Crystal; System; Functional; Cu partial atomic charge (IAO) [e]; Intrinsic atomic orbital charge on the maltolate ligand [e]; Intrinsic atomic orbital (IAO) charge of the aqua ligand [e]; Most positive IAO partial charge among the hydrogen atoms [e]
[Cu(C₆H₅O₃)(H₂O)]⁰(aq); "distorted T-shaped, singlet, ligand bound by 1 carbonyl O and 1 phenolic O; ligand, in any protonation state: maltolate"; ωB97M-V/SMD//B3LYP-D4 with no outer waters; 0.72; -0.82; 0.10; 0.442